CaTa4O11 in P6322 by hybrid DFT (HSE06) -> high-frequency dielectric constant 4.37, refractive index 2.09, birefringence 0.054, sub-bandgap reflectance 0.125, optical polarizability 26.0 Å³ per formula unit
TiVO4 in C2221 by hybrid DFT (HSE06) -> high-frequency dielectric constant 5.99, refractive index 2.45, birefringence 0.259, sub-bandgap reflectance 0.176, optical polarizability 10.1 Å³ per formula unit
body-centered orthorhombic BeH2 by hybrid DFT (HSE06) -> high-frequency dielectric constant 3.11, refractive index 1.76, birefringence 0.041, sub-bandgap reflectance 0.076, optical polarizability 2.30 Å³ per formula unit; vs experimental value: BeH2 (phase not stated): refractive index 1.648 (at 589 nm)
Ba3Cu2Sc2O5S2 in I4/mmm by DFT (r2SCAN) -> high-frequency dielectric constant 5.35, ε_ionic 16.7, refractive index 2.31, birefringence 0.109, sub-bandgap reflectance 0.157, optical polarizability 33.0 Å³ per formula unit
Ba2AsF7 in C2/c by DFT (r2SCAN) -> high-frequency dielectric constant 2.46, ε_ionic 10.6, refractive index 1.57, birefringence 0.053, sub-bandgap reflectance 0.049, optical polarizability 13.1 Å³ per formula unit
Ba2Te3O8 in C2/c by r2SCAN and r2SCAN+rVV10 -> high-frequency dielectric constant 2.78, ε_ionic 3.96, refractive index 1.67, birefringence 0.187, sub-bandgap reflectance 0.063, optical polarizability 28.0 Å³ per formula unit
Sn(BF4)2 in C2/m by hybrid DFT (HSE06) -> high-frequency dielectric constant 2.33, refractive index 1.53, birefringence 0.050, sub-bandgap reflectance 0.044, optical polarizability 9.39 Å³ per formula unit
SrCaTe2 in R-3m by r2SCAN and r2SCAN+rVV10 -> high-frequency dielectric constant 5.65, ε_ionic 5.04, refractive index 2.38, birefringence 0.002, sub-bandgap reflectance 0.166, optical polarizability 20.0 Å³ per formula unit